Calculated properties

Calculations on the β-Si$_{3}$N$_{4}$ (10$\bar{1}$0) facet modified from the bare state by swapping out 2 N for 3 O at a coverage of 6.0 swaps per nm² (1.32 nm² surface cell) with r2SCAN+rVV10 (remark: from a provisional projection; the slab may be too thin) yield a mean O-Si ICOHP (added O bonded to 2 Si, with at least one of those over 0.6 Å above it) of -8.93 eV and a mean O-Si bond order ICOBI (added O bonded to 2 Si, with at least one of those over 0.6 Å above it) of 0.74.